DFT results

rev-vdW-DF2//r2SCAN+rVV10 run on bare Cu(111) surface, RuO4 adsorbed on a full inhibitor layer of isopropanol (bound by iPrOH → C3H7O* + ½ H2; 3.4 per nm²), A = 1.48 nm² per cell (remark: not checked against measurements; the inhibitors move aside, over an unknown barrier) finished: E_ads of the molecule (negative = bound) = -2.59 eV
r2SCAN+rVV10 run on Co native oxide surface model: wurtzite CoO(0001), 5.7 OH/nm², all bridging, MoO2Cl2 adsorbed on a full inhibitor layer of aniline (bound by aniline + OH* → C6H6N* + H2O; 3.6 per nm²), less one molecule per cell,, A = 1.40 nm² per cell (remark: not checked against measurements; includes a rearrangement of the surface) finished: E_ads of the molecule (negative = bound) = -2.24 eV
r2SCAN+rVV10 run on amorphous SiO2 with 4.1 OH per nm², reaction O-[C3H9Si]* + Al(iBu)3 → O-Al(iBu)2* + [C3H9Si]iBu (Al(iBu)3 = triisobutylaluminium) at a full inhibitor layer of (dimethylamino)trimethylsilane (bound by SiMe3(NMe2) + H* → SiC3H9* + C2H7N; 2.8 per nm²), 1.45 nm² cell (remark: not checked against measurements; one patch of a glass that a learned potential made; the slab has a lower form) finished: reaction energy from the separated reactants to the adsorbed products = -0.70 eV, ΔE, separated reactants → separated products = -0.60 eV
transition-state theory on rev-vdW-DF2//r2SCAN+rVV10 run on hydroxylated monoclinic ZrO2 (-111) surface with a bridging OH density of 4.5 nm⁻², reaction Zr(NMe2)4 → Zr(NMe2)4* (between the inhibitors; Zr(NMe2)4 = tetrakis(dimethylamido)zirconium) at a full inhibitor layer of butanethiol (bound by BuSH + OH* → C4H9S* + H2O; 3.0 per nm²), less one molecule per cell,, 1.33 nm² supercell, gas pressure 10 Pa (remark: not checked against measurements; a lower path may exist; from a constrained structure, not a true saddle; the top may be a constrained point on the way into the layer; with estimated vibrations) finished: log10(k/s⁻¹) from the adsorbed state at 250 °C = 7.2